| compound | case | functional | remark | ionic polarization from formal charges [μC/cm²] |
|---|---|---|---|---|
| SrTiO3/CaZrO3 superlattice (perovskite structure, (111) orientation) | 2 and 2 cation planes in turn, stress-free, space group R3, pseudocubic axes a ≤ b ≤ c | DFT-PBEsol | not checked against measurements; the cell is polar, so this may be a frozen ferroelectric's response; omits the quantum motion that keeps real SrTiO3 non-polar | 32.7 |
| perovskite CaTiO3 with 1 Ti for Ca and 1 Ca vacancy in 8 formula units | lowest arrangement found, stress-free, space group Pmm2, pseudocubic axes a ≤ b ≤ c | DFT-PBEsol | not checked against measurements; the cell is polar, so this may be a frozen ferroelectric's response; includes local shifts around the defects | 41.7 |
| perovskite (BaTiO3)_8 containing 1 Ti-site Al and 1 O-site F | minimum-energy configuration among those sampled, fully optimized, Cm symmetry, a ≤ b ≤ c in pseudocubic notation | DFT (LDA) | not checked against measurements; the cell is polar, so this may be a frozen ferroelectric's response; includes local shifts around the defects | 14.4 |
| rutile polymorph of TiO2 | (111) epi film, biaxial strain +0.5%, SG C2/c, ideal rutile axes a ≤ b | r2SCAN+rVV10 | not checked against measurements; its symmetry isn't settled; undoped rutile TiO2 comes out much too soft | 0.0 |
| RbTaO3 perovskite | stress-free, space group Pm-3m, pseudocubic axes a ≤ b ≤ c | DFT (LDA) | not checked against measurements; functionals disagree on whether it's polar; the soft mode is very sensitive to the pseudopotentials | 0.0 |
| perovskite SrTiO3 with 3 Ba for Sr in 4 formula units | lowest arrangement found, (111) film at +2% biaxial strain, space group Pm, pseudocubic axes a ≤ b ≤ c | DFT-PBEsol | not checked against measurements; for one orientation of the dopants; the cell is polar, so this may be a frozen ferroelectric's response; omits the quantum motion that keeps real SrTiO3 non-polar; includes local shifts around the defects | 28.3 |
| rutile TiO2 with 2 Al for Ti and 1 O vacancy in 16 formula units | lowest arrangement found, (100) film clamped to the lattice of RuO2, space group P1, the ideal rutile cell's axes | r2SCAN+rVV10 | not checked against measurements; the rutile cell can't hold a distortion that may lower it; the cell is polar, so this may be a frozen ferroelectric's response; undoped rutile TiO2 comes out much too soft; includes local shifts around the defects | 21.2 |
| anatase TiO2 with 1 Zr for Ti in 8 formula units | (101) film at +2% biaxial strain, space group P1, the ideal anatase cell's axes | DFT-PBEsol | not checked against measurements; the cell is polar, so this may be a frozen ferroelectric's response; includes local shifts around the defects | 2.4 |
| anatase TiO2 co-doped with 1 Sc substituting for Ti and 1 interstitial Li per 8 formula units | most stable configuration found, fully relaxed cell, P1 symmetry, ideal anatase axes with a ≤ b | r2SCAN+rVV10 | not checked against measurements; functionals give different space groups; the cell is polar, so this may be a frozen ferroelectric's response; includes local shifts around the defects | 2.9 |
| Sr-doped rutile TiO2 with 1 Sr replacing Ti and 1 O vacancy per 16 formula units | minimum-energy configuration among those examined, no residual stress, sp. gr. Cm, rutile parent-cell axes (a ≤ b) | DFT (LDA) | not checked against measurements; the rutile cell is partly reconstructed; the rutile cell can't hold a distortion that may lower it; the cell is polar, so this may be a frozen ferroelectric's response; undoped rutile TiO2 comes out much too soft; includes local shifts around the defects | 13.7 |
| 8-formula-unit anatase TiO2 supercell with 1 Hf substituted for Ti | (101) film at +2% biaxial strain, space group P1, the ideal anatase cell's axes | DFT (LDA) | not checked against measurements; the cell is polar, so this may be a frozen ferroelectric's response; includes local shifts around the defects | 1.2 |
| Al-doped rutile TiO2 with 2 Al replacing Ti and 1 O vacancy per 8 formula units | (110) layer lattice-matched by strain to IrO2, lowest in energy of the arrangements tried, Cm space group, parent rutile cell axes with a ≤ b | DFT (LDA) | not checked against measurements; the cell is polar, so this may be a frozen ferroelectric's response; undoped rutile TiO2 comes out much too soft; includes local shifts around the defects | 23.0 |
| Ba-substituted perovskite SrTiO3 (1 Ba on Sr sites per 4 formula units) | (001) film biaxially strained by +3%, Pm structure, pseudo-cubic cell with a ≤ b | DFT-PBEsol | not checked against measurements; for one orientation of the dopants; the cell is polar, so this may be a frozen ferroelectric's response; omits the quantum motion that keeps real SrTiO3 non-polar; includes local shifts around the defects | 32.6 |
| Ga-doped rutile TiO2 with 2 Ga replacing Ti and 1 O vacancy per 8 formula units | SnO2-clamped (110) epitaxial film, most stable arrangement identified, space group P1, ideal rutile axis convention with a ≤ b | r2SCAN+rVV10 | not checked against measurements; for one orientation of the dopants; the cell is polar, so this may be a frozen ferroelectric's response; undoped rutile TiO2 comes out much too soft; includes local shifts around the defects | 25.7 |
| lutetium- and tantalum-doped TiO2 anatase (1 Lu and 1 Ta in place of titanium in 8 formula units) | minimum-energy configuration among those examined, no residual stress, sp. gr. P-4, anatase parent-cell axes (a ≤ b) | DFT (LDA) | not checked against measurements; functionals disagree on whether it's polar; includes local shifts around the defects | 0.0 |
| perovskite SrTiO3 with 1 Ba for Sr in 4 formula units | (111) film clamped to the lattice of SrRuO3, space group Pm, pseudocubic axes a ≤ b ≤ c | DFT-PBEsol | not checked against measurements; functionals disagree on how polar it is; for one orientation of the dopants; the cell is polar, so this may be a frozen ferroelectric's response; omits the quantum motion that keeps real SrTiO3 non-polar; includes local shifts around the defects | 15.4 |
| perovskite SrTiO3 with 1 Cd for Sr in 8 formula units | stress-free, space group C2, pseudocubic axes a ≤ b ≤ c | r2SCAN+rVV10 | not checked against measurements; functionals disagree on whether it's polar; the cell is polar, so this may be a frozen ferroelectric's response; omits the quantum motion that keeps real SrTiO3 non-polar; includes local shifts around the defects | 9.6 |
| Bi-doped rutile TiO2 with 2 Bi replacing Ti and 1 O vacancy per 12 formula units | zero-stress geometry in Pm, lowest-energy atomic arrangement found, directions of the perfect rutile cell, taking a ≤ b | r2SCAN+rVV10 | not checked against measurements; the rutile cell is partly reconstructed; the rutile cell can't hold a distortion that may lower it; functionals disagree on whether it's polar; the cell is polar, so this may be a frozen ferroelectric's response; its symmetry isn't settled; undoped rutile TiO2 comes out much too soft; includes local shifts around the defects | 17.9 |
| perovskite (SrTiO3)_8 containing 2 Sr-site La and 2 Ti-site Sc | Cc (No. 9), one stress-free SQS cell, pseudocubic setting with a ≤ b ≤ c | DFT-PBEsol | not checked against measurements; the cell is polar, so this may be a frozen ferroelectric's response; its symmetry isn't settled; omits the quantum motion that keeps real SrTiO3 non-polar; includes local shifts around the defects | 19.4 |
| layered Ruddlesden-Popper perovskite Ba3Ti2O7 | stress-free, space group Fmm2, the ideal Ruddlesden-Popper cell's axes a ≤ b | r2SCAN+rVV10 | not checked against measurements; functionals disagree on how polar it is; the cell is polar, so this may be a frozen ferroelectric's response | 13.1 |
| Ga-doped rutile TiO2 with 2 Ga replacing Ti and 1 O vacancy per 8 formula units | MoO2-clamped (110) epitaxial film, most stable arrangement identified, space group P1, ideal rutile axis convention with a ≤ b | DFT (LDA) | not checked against measurements; for one orientation of the dopants; the cell is polar, so this may be a frozen ferroelectric's response; undoped rutile TiO2 comes out much too soft; includes local shifts around the defects | 7.0 |
| perovskite SrTiO3 | (001) film clamped to the lattice of SrMoO3, space group Ima2, pseudocubic axes a ≤ b | r2SCAN+rVV10 | not checked against measurements; the cell is polar, so this may be a frozen ferroelectric's response; omits the quantum motion that keeps real SrTiO3 non-polar | 21.8 |
| Hf-substituted perovskite CaTiO3 (4 Hf on Ti sites per 8 formula units) | one SQS realization, zero-stress geometry, s.g. P1, a ≤ b ≤ c in pseudocubic notation | r2SCAN+rVV10 | not checked against measurements; the cell is polar, so this may be a frozen ferroelectric's response; includes local shifts around the defects | 7.4 |
| perovskite (CaTiO3)_8 containing 3 Ca-site Y and 3 Ti-site Al | one SQS realization, zero-stress geometry, s.g. P1, a ≤ b ≤ c in pseudocubic notation | r2SCAN+rVV10 | not checked against measurements; the perovskite cell's tilts and polarity may come from its cation order; the cell is polar, so this may be a frozen ferroelectric's response; includes local shifts around the defects | 3.2 |
| anatase TiO2 with 1 Si for Ti in 8 formula units | (001) film at -2% biaxial strain, space group P-42m, the ideal anatase cell's axes a ≤ b | DFT-PBEsol | not checked against measurements; includes local shifts around the defects | 0.0 |
| KTaO3 perovskite | (001)-oriented film under -2% biaxial strain, space group P4mm, pseudocubic setting with a ≤ b | DFT (LDA) | not checked against measurements; the cell is polar, so this may be a frozen ferroelectric's response; the soft mode is very sensitive to the pseudopotentials | 17.4 |
| a (111) superlattice of perovskite SrTiO3 and BaZrO3 | 3 and 1 cation planes in turn, stress-free, space group P1, pseudocubic axes a ≤ b ≤ c | DFT (LDA) | not checked against measurements; functionals disagree on how polar it is; the cell is polar, so this may be a frozen ferroelectric's response; omits the quantum motion that keeps real SrTiO3 non-polar | 4.0 |
| SrTiO3/LaScO3 superlattice (perovskite structure, (111) orientation) | 1 and 1 cation planes in turn, stress-free, space group Pc, pseudocubic axes a ≤ b ≤ c | r2SCAN+rVV10 | not checked against measurements; the cell is polar, so this may be a frozen ferroelectric's response; omits the quantum motion that keeps real SrTiO3 non-polar | 2.6 |
| a (100) superlattice of rutile TiO2 and ZrO2 | 2 and 2 cation planes in turn, stress-free, space group Pc, the ideal rutile cell's axes | DFT (LDA) | not checked against measurements; the cell is polar, so this may be a frozen ferroelectric's response; undoped rutile TiO2 comes out much too soft | 20.4 |
| a (101) superlattice of rutile TiO2 and SiO2 | 1 and 1 cation planes in turn, stress-free, space group P21, the ideal rutile cell's axes | r2SCAN+rVV10 | not checked against measurements; the cell is polar, so this may be a frozen ferroelectric's response; undoped rutile TiO2 comes out much too soft | 11.2 |
| Sn-substituted perovskite SrTiO3 (4 Sn on Ti sites per 8 formula units) | Cc (No. 9), one stress-free SQS cell, pseudocubic setting with a ≤ b ≤ c | DFT-PBEsol | not checked against measurements; the cell is polar, so this may be a frozen ferroelectric's response; its symmetry isn't settled; omits the quantum motion that keeps real SrTiO3 non-polar; includes local shifts around the defects | 7.9 |
| rutile TiO2 supercell (8 formula units) with 1 Al and 1 Ta substituting for Ti atoms | (110) layer lattice-matched by strain to IrO2, lowest in energy of the arrangements tried, Cm space group, parent rutile cell axes with a ≤ b | r2SCAN+rVV10 | not checked against measurements; for one orientation of the dopants; the cell is polar, so this may be a frozen ferroelectric's response; undoped rutile TiO2 comes out much too soft; includes local shifts around the defects | 26.1 |